Simulation summary

When an O atom (bonded to 2 In and 1 Ga; 3.50 Å from the defect) at an O vacancy (charge 0; the missing O was bonded to 3 In; nearest metals In at 1.9 Å, In at 2.0 Å, In at 3.0 Å, Zn at 3.3 Å and In at 3.6 Å) in low-density a-InGaZnO4 (ρ = 4.75 g/cm³) is calculated with DFT (r2SCAN) (remark: not checked against measurements; a learned potential made the glass; with the core hole its sign may differ), the initial-state O 1s binding-energy shift (relative to its element's mean in the defect-free film) is -0.16 eV and the initial-state O 1s binding-energy shift (relative to the same atom without the defect) is -0.23 eV.
When an O atom (bonded to 2 In and 1 Ga; 2.73 Å from the defect) at interstitial H (charge -1; as H on metal; nearest metals In at 1.8 Å, In at 2.0 Å, Ga at 2.8 Å, Zn at 3.3 Å and Zn at 3.4 Å) in a-InGaZnO (In:Ga:Zn = 4:2:3) is calculated with DFT (r2SCAN) (remark: not checked against measurements; a learned potential made the glass; usually not the lowest form at this charge; includes a lasting rearrangement of the glass; without the cell's charged background, about 0.2 eV higher per unit of positive charge; with the core hole its sign may differ), the initial-state O 1s binding-energy shift (relative to its element's mean in the defect-free film) is 0.27 eV and the initial-state O 1s binding-energy shift (relative to the same atom without the defect) is 0.22 eV.